{"formula": "YNi₂Sn", "sg": "Fm3̄m, No. 225", "xc": "r2SCAN", "σ_abs/V for a small spherical nanoparticle in water at λ = 400–700 nm [μm²/μm³]": 20, "σ_abs/V for a small spherical nanoparticle in water at λ = 700–1350 nm [μm²/μm³]": 6.0}